First-principles data

formula & space group & case & theory & net spin moment [μB/atom] & observed \\
\hline
rhombohedral NiPt & R-3m, no. 166 & ε_biax = +1.5% in the (10-10) plane & DFT (PBEsol) & 0.49 & unstrained NiPt (disordered, Fm-3m): saturation moment per atom 0.25 μB (disordered, vibrating sample magnetometer) \\
Ca2Co3Au & R-3m & - & r2SCAN+rVV10 & 0.65 & - \\